DFT results

r2SCAN and HSE06 gives Ca5V3O13 (space group P63/m) an electronic permittivity of 3.23, an ionic permittivity of 6.82, a refractive index of 1.80, a birefringence of 0.028, a reflectance below the gap of 0.081 and an electronic polarisability of 29.5 Å³ per formula unit.
r2SCAN predicts that ordered Ba0.5Ca0.5Al2O4 (space group Imm2) (remark: signs depend on the cell's orientation) has an ions' part of the Pockels coefficient (r51) of -0.71 pm/V, an ions' part of the Pockels coefficient (r13) of -0.31 pm/V, an ions' part of the Pockels coefficient (r42) of -0.23 pm/V, an ions' part of the Pockels coefficient (r33) of -0.60 pm/V and an ions' part of the Pockels coefficient (r23) of 0.03 pm/V.
r2SCAN+U predicts that IrNiTeO6 (space group P-31c) (at 300 K) has a lattice thermal conductivity of 9.6 W/(m K), an isotopically pure lattice thermal conductivity of 9.7 W/(m K), a lattice thermal conductivity in 100 nm grains of 5.8 W/(m K), a lattice thermal diffusivity of 3.4 mm²/s, an isochoric heat capacity of 2.79 MJ/(m³ K) and a heat capacity weighted anharmonic linewidth percent of frequency of 1.3.
r2SCAN predicts that Cs2Ba2(CO3)3 (space group I213) has a nearest neighbours (C–O) of 1.29 Å, a nearest neighbours (Ba–O) of 2.74 Å and a nearest neighbours (Cs–O) of 3.08 Å.
r2SCAN+rVV10 predicts that plutonium pentafluoride (space group I4/m) (at 300 K) has a median free path (heat carriers) of 8.6 nm, a median speed (heat carriers) of 3.1 km/s and a median lifetime (heat carriers) of 2.4 ps.
r2SCAN+U predicts that VMnSbO6 (space group Pbcn) has a mean phonon frequency (Mn) of 189 cm-1, a mean phonon frequency (V) of 377 cm-1, a mean phonon frequency (Sb) of 238 cm-1 and a mean phonon frequency (O) of 462 cm-1.
r2SCAN + SOC predicts that valence-band holes in Bi4Ni4ZrHf2 (space group I-42m) (remark: The undoped crystal's own electrons and holes change the coefficient by 10 μV/K or more up to 10¹⁸ per cm³ at 600 K and up to 10²⁰ at 900 K, and the second set's often at heavier doping and lower temperature too. Those values, of which some even have their sign reversed, hang on the gap, and on giving electrons and holes the same relaxation time. HSE06 gives these bands a gap of 0.63 eV) has a Seebeck coefficient at 900 K (doping 1e+18 per cm³) of -95 μV/K, a Seebeck coefficient at 900 K (doping 1e+19 per cm³) of 153 μV/K, a Seebeck coefficient at 900 K (doping 1e+20 per cm³) of 329 μV/K and a Seebeck coefficient at 900 K (doping 1e+21 per cm³) of 157 μV/K.
r2SCAN+rVV10 predicts that In3AsTe3 (space group Cm) (remark: may be too low, without LO-TO splitting) has a highest phonon frequency of 222 cm-1.